Calculated properties

tetragonal lanthanum antimonide La2Sb(101) surface [I4/mmm, #139] by PBE → surface energy 0.86 J/m²
half-Heusler MgPdSb [F-43m], (110) surface by r2SCAN → surface energy 0.96 J/m²